Si3N4(0001) (β phase, NH2: 6.0 nm⁻², NH: 6.0 nm⁻²), O atom (bonded to C and Hf; one of 4 alike) of intact adsorbed Hf(OEt)4, at a coverage of 0.67/nm² by r2SCAN ΔSCF on r2SCAN+rVV10 geometries (remark: not checked against measurements) => core-level O 1s binding-energy shift (relative to O bonded to C and Hf in gaseous Hf(OEt)4) -1.38 eV, initial-state part of the O 1s shift (relative to O bonded to C and Hf in gaseous Hf(OEt)4) -0.54 eV, final-state (screening) part of the O 1s shift (relative to O bonded to C and Hf in gaseous Hf(OEt)4) -0.84 eV
amorphous In-Ga-Zn oxide (In:Ga:Zn = 3:1:2), O atom (neighbours Ga at 1.83 Å (which has 4 O), Zn at 1.98 Å (4 O), In at 2.16 Å (5 O), In at 2.57 Å (5 O); 3.87 Å from the defect) at an O vacancy (charge +2; the missing O was bonded to 3 In and 1 Zn; nearest metals Zn at 1.9 Å, In at 2.3 Å, In at 2.4 Å, In at 2.6 Å and In at 3.4 Å) by HSE06 ΔSCF on r2SCAN geometries (remark: not checked against measurements; a learned potential made the glass; includes a lasting rearrangement of the glass; without the cell's charged background, about 0.2 eV higher per unit of positive charge) => O 1s binding energy relative to the average for oxygen in the defect-free film 0.45 eV